Computed values

half-Heusler PtSbY by r²SCAN => bulk elastic modulus 108 GPa
As3CuGa2Sr2 (P-6m2, #187) by r²SCAN+rVV10 => bulk elastic modulus 62 GPa
ErS3TlZn (Cmcm, #63) by r²SCAN+rVV10 => bulk elastic modulus 39 GPa
O12SbW2Y3 (Pc, #7) by r²SCAN => bulk elastic modulus 134 GPa
CsGa4IrSb2 (P4/mmm, #123) by r²SCAN => bulk elastic modulus 36 GPa
Ba2Bi4Li4Sr (Immm, #71) by r²SCAN+rVV10 => bulk elastic modulus 32 GPa
SiC (P21) by r²SCAN => bulk elastic modulus 217 GPa; vs lab value: SiC (β, F-43m): bulk modulus = 220 GPa
Lu2O5Zr (Cmcm, #63) by r²SCAN => bulk elastic modulus 159 GPa
Co7Si3Sr (P4/nmm, #129) by r²SCAN => bulk elastic modulus 63 GPa
Ta3Sb (P4/nmm) by r²SCAN => bulk elastic modulus 66 GPa
Co2Ni3P3 (Pbam, #55) by r²SCAN => bulk elastic modulus 190 GPa
AgGaMgTe3 (Cm, #8) by r²SCAN+rVV10 => bulk elastic modulus 44 GPa
Pd4Au3Bi (I4/mmm) by r²SCAN+rVV10 => bulk elastic modulus 162 GPa
C2Ge2TaTi2 (R-3m, #166) by r²SCAN => bulk elastic modulus 172 GPa
Ge3Si (P3m1, #156) by r²SCAN+rVV10 => bulk elastic modulus 80 GPa
N12Zr11 (P-3m1, #164) by GGA-PBEsol => bulk elastic modulus 247 GPa
BiOSc2 (P4/nmm, #129) by r²SCAN+rVV10 => bulk elastic modulus 98 GPa
Mg3HgBe4Te8 (P-4) by r²SCAN+rVV10 => bulk elastic modulus 49 GPa
Ni2PtSi6 (Immm, #71) by DFT-LDA => bulk elastic modulus 167 GPa
CrNi16O32Si7 (Cm, #8) by r²SCAN+U => bulk elastic modulus 160 GPa
O11W4 (P2/c, #13) by r²SCAN => bulk elastic modulus 100 GPa
Cu2Mo4O13 (P-1, #2) by r²SCAN => bulk elastic modulus 55 GPa
Be12Cu8Sc4Zn3Zr2 (I4/mmm, #139) by DFT-LDA => bulk elastic modulus 133 GPa
L12 Al3Ta by r²SCAN => bulk elastic modulus 137 GPa
Ir2MnW (P4/mmm, #123) by r²SCAN => bulk elastic modulus 263 GPa
MgPt3Sn5 (Imm2, #44) by GGA-PBEsol => bulk elastic modulus 105 GPa
InAlI3 (P21/c) by r²SCAN => bulk elastic modulus 9 GPa
CoGa2S4 (I-4, #82) by r²SCAN+rVV10 => bulk elastic modulus 53 GPa
Na2NbO6Sb (R3, #146) by r²SCAN => bulk elastic modulus 84 GPa
Al5Si4C4N5 (P3m1) by r²SCAN+rVV10 => bulk elastic modulus 218 GPa
Al7Ti3 (C2/m, #12) by r²SCAN => bulk elastic modulus 117 GPa
CmN (Fm-3m) by r²SCAN => bulk elastic modulus 146 GPa